compound, space group, case, functional, remark, result
InGaZnO₄ (IGZO), "P2/m, no. 10", "complex formed by aluminum replacing gallium and a missing oxygen atom (Al_Ga–v_O), ordered cation arrangement, at the O site with 2 Ga and 2 Zn nearest neighbours, mean distance 1.99 Å, net magnetization 1 μB in charge state +1 and 0 μB in charge state 0, metastable structure in charge state +1", HISS, one charge is never the lowest (negative U); the pair isn't bound at some charges; such values missed their lab check, FWHM at 0 K of the luminescence from hole capture by a centre of charge 0 0.48 eV
HCl* → Cl* + H* on Cu(111), -, -, harmonic transition-state theory on r2SCAN+rVV10//rev-vdW-DF2, the same calculation in rev-vdW-DF2 missed its lab check on barriers, "log10(k1/s⁻¹), forward step, T = 200 °C 11.7; log10(k1/s⁻¹), forward step, T = 300 °C 11.7; log10(k1/s⁻¹), forward step, T = 400 °C 11.8; log10 kb (s⁻¹ per site, unit coverages) at 300 °C 0.6; log10 of the reactive sticking coefficient at 300 °C -0.2"
monoclinic hafnia, "P2₁/c, no. 14", "complex formed by carbon replacing oxygen and fluorine at an interstitial site (C_O–Fᵢ), charge 0, spin 1/2, on the O site with 3 Hf at a mean 2.08 Å, about C1 symmetry, nucleus: Hf with 7 O at 2.09 to 2.27 Å and 1 C at 2.21 Å, 2.21 Å from the atom with the most spin", DFT-HSE06, "a lower, rearranged state exists; the isotropic part lacks core polarization", ¹⁷⁷Hf HFC principal value Aii (lowest in magnitude) -15.1 MHz; ¹⁷⁷Hf principal hyperfine coupling constant (middle by magnitude) -16.2 MHz; largest-magnitude principal value of the ¹⁷⁷Hf hyperfine tensor -16.9 MHz
quartz (silicon dioxide), "P3₂21, no. 154", "complex formed by carbon replacing silicon and fluorine replacing oxygen (C_Si–F_O), C1 geometry, q = -1", RPBE at r2SCAN's lattice, -, average distance between the defect C atom and 2 neighboring O atoms 1.417 Å; bond length r(F–Si) in the defect centre 1.669 Å
isolated Rh adatom on the bare ZrN(100) surface, -, -, r2SCAN+rVV10, the program warned about an electronic state, "nearest N neighbor distance at the minimum-energy binding site 1.94 Å; vertical distance above the outermost atom of the clean surface, at the minimum-energy site 1.70 Å; net Bader charge at the lowest-energy adsorption site -0.71 e; magnitude of the adatom's Hirshfeld magnetic moment (spin only) at the lowest-energy site 0.00 Bohr magnetons"
a free-standing (0001) film of 7 cation layers cut from wurtzite (P63mc) AlN, -, bare, PBEsol on r2SCAN+rVV10 geometries, "not checked against measurements; unsure, as the film's gap is nearly or fully closed in r2SCAN+rVV10; includes the effect of the field from its faces' net charge; it may have no barrier to the lower form; only metastable", "surface excess energy per unit area relative to the parent crystal, averaged over both sides 3.658 J/m²; energy relative to bulk wurtzite (P63mc) 543.5 meV per cation"
clean α-Al₂O₃(0001) surface with an adsorbed Zn_6 cluster, -, "most stable configuration found, no reaction with the surface", HSE06+D3(BJ)//r2SCAN+rVV10, the same calculation in r2SCAN+rVV10 missed its lab check; the program warned about an electronic state; the flat form isn't level, energy per atom to break the cluster up completely into isolated adatoms on the surface 0.65 eV
the reaction CpH* → (Cp)* + H* on Ru(10-11), -, -, optB88-vdW//rev-vdW-DF2, the same calculation in rev-vdW-DF2 missed its lab check, forward activation barrier from the adsorbed reactant 0.35 eV; saddle-point energy with respect to the gaseous reactant -2.15 eV